Task: estimate the r²SCAN result for Zr4TiSi3 (I4/mcm).
Answer: crystallographic density D_x 5.56 g/cm^3, cohesive energy of the solid 6.02 eV atom⁻¹ and density of states at the Fermi level 0.889 per eV per atom